DFT results

Compound & Symmetry & Case & Theory & Result \\
\hline
InLi$_{8}$O$_{6}$ & R$\bar{3}$, rhombohedral & - & r2SCAN & energy of formation -1.85 eV/atom \\
Ga$_{2}$MgN$_{4}$Sn & Pc, monoclinic & - & derived from HSE06, and from the study of doping limits (r2SCAN, against HSE06's band edges) & span between the two doping limits 0.95 eV \\
Hg$_{3}$Mg$_{8}$MoTe$_{12}$ & P1, triclinic & - & r2SCAN+rVV10 & computed band gap 0.54 eV \\
S$_{6}$Ta$_{3}$Zn & P2$_{1}$/m, monoclinic & - & PBEsol & volume 18.5 Å³/atom \\
NiO$_{28}$PTi$_{7}$V$_{7}$ & P1, triclinic & - & r2SCAN+U & bulk modulus 128 GPa \\
β-CdP2 & P43212 & (112) surface & r2SCAN & surface energy 0.67 J/m2 \\
(010)-oriented BMn surface & Cmcm, orthorhombic & - & PBEsol & surface energy 3.23 J/m2 \\
(110)-oriented IrV$_{7}$ surface & I4/mmm, tetragonal & - & r2SCAN & surface energy 3.24 J/m2 \\
Ir3GeSi2 & Pnma & (021) surface & r2SCAN & surface energy 1.80 J/m2 \\
Fe$_{10}$Hg$_{3}$Mn$_{4}$ & P$\bar{4}$m2, tetragonal & - & r2SCAN & energy of formation 0.06 eV/atom \\
CuMn$_{3}$PbPd$_{5}$ & P4/mmm, tetragonal & - & r2SCAN & bulk modulus 137 GPa \\
BaMoO4 & Pna21 & - & r2SCAN+U & net moment 0.00 μB/atom \\